First-principles data

compound & system & method & remark & Arrhenius activation energy referenced to the adsorbed state at 250 °C [eV] & log10[k(250 °C)/s⁻¹] for the adsorbed precursor state reacting \\
\hline
amorphous SiO$_{2}$ with 4.1 OH/nm² & reaction O-H* + HfI4 → O-HfI3* + HI, 10 Pa gas pressure, 1.45 nm² cell & transition-state theory on HSE06-D3(BJ)//r²SCAN+rVV10 & r2SCAN+rVV10 missed its lab check on sticking probabilities; one patch of a glass that a learned potential made; the adsorbed and transition states count from slightly different forms of the surface; the slab has a lower form & 0.57 & 8.2 \\